| crystal | space group | case | functional | result |
|---|---|---|---|---|
| orthorhombic strontium gold tin germanide (Sr2Au3Sn4Ge) | C222, orthorhombic | Ag on the Au site (Ag_Au) (5-fold site), substitution level 1/9 | DFT (r2SCAN) | DOS within ~0.4 eV of EF 0.329 states/eV per atom |
| L12 VIr3 | - | Cu on the Ir site (Cu_Ir), substitution level 1/24 | r²SCAN+D3(BJ)-ATM+SOC | DOS within ~0.4 eV of EF 0.659 states/eV per atom |
| Hf4Nb2C3N3 | P2/m | neutral Hf-on-Nb antisite (next to 4 C and 2 N), 24-atom cell | DFT (r2SCAN) | DOS within ~0.4 eV of EF 0.276 states/eV per atom |
| tetragonal La2Ag3GaAl4 intermetallic | P-4m2, tetragonal | Cd on the Ga site (Cd_Ga), substitution level 1/4 | DFT (LDA) | DOS within ~0.4 eV of EF 0.491 states/eV per atom |
| tetragonal chromium platinum antimonide (CrPt6Sb) | P4/mmm, tetragonal | neutral Cr-on-Sb antisite defect (Cr_Sb), calculated in a cell of 32 atoms | TM | DOS within ~0.4 eV of EF 0.949 states/eV per atom; spin polarization near the Fermi level 47.93 %; net magnetic moment of the simulation cell (spin only) 16.22 Bohr magnetons; largest local spin magnetic moment μ_spin 3.054 Bohr magnetons |
| tetragonal ScPdNi2 intermetallic | P4/mmm, tetragonal | Cu on the Pd site (Cu_Pd), substitution level 1/8 | DFT (r2SCAN) | DOS within ~0.4 eV of EF 0.631 states/eV per atom; largest local spin magnetic moment μ_spin 0.335 Bohr magnetons |
| tetragonal Fe2RhPd intermetallic | P4/mmm, tetragonal | neutral Pd vacancy (V_Pd), calculated in a cell of 32 atoms | r²SCAN+rVV10 | DOS within ~0.4 eV of EF 0.650 states/eV per atom; net magnetic moment of the simulation cell (spin only) 0.001 Bohr magnetons; largest local spin magnetic moment μ_spin 3.412 Bohr magnetons |
| tetragonal SrMgTiPt2 intermetallic | I-4m2, tetragonal | - | OFR2 | DOS within ~0.4 eV of EF 0.870 states/eV per atom |
| trigonal hafnium molybdenum arsenide (HfMoAs) | P31m, trigonal | - | r²SCAN+SOC | DOS within ~0.4 eV of EF 0.404 states/eV per atom |
| orthorhombic Fe4PdNi5 intermetallic | Pmmm, orthorhombic | - | DFT (r2SCAN) | DOS within ~0.4 eV of EF 0.665 states/eV per atom; spin polarization near the Fermi level -55.87 %; G_VRH 79.83 GPa; VRH-averaged elastic modulus E 210.5 GPa; largest local spin magnetic moment μ_spin 3.105 Bohr magnetons; polycrystalline Poisson's ratio ν (Hill average) 0.319 |
| rhombohedral scandium nitride (Sc5N4) | R-3m, rhombohedral | - | hybrid DFT (HSE06) | DOS within ~0.4 eV of EF 0.308 states/eV per atom |
| tetragonal gold silver antimonide (Au5AgSb) | P4/mmm, tetragonal | - | r²SCAN+SOC | DOS within ~0.4 eV of EF 0.358 states/eV per atom |
| orthorhombic barium arsenide (Ba2As) | Pnma, orthorhombic | - | mTASK | DOS within ~0.4 eV of EF 0.467 states/eV per atom |
| orthorhombic NbRuRhPt intermetallic | Pmmm, orthorhombic | neutral Ru vacancy (V_Ru), calculated in a cell of 32 atoms | DFT-PBEsol | DOS within ~0.4 eV of EF 0.611 states/eV per atom |
| rhombohedral Ca2Rh3Ni intermetallic | R-3m, rhombohedral | neutral H at an interstitial site (H_i), calculated in a cell of 24 atoms | vdW-DF | DOS within ~0.4 eV of EF 0.862 states/eV per atom |
| RuB2 | Pmmn | Zn substituting for Ru, 1 in 8 | hybrid DFT (HSE06) | DOS within ~0.4 eV of EF 0.150 states/eV per atom |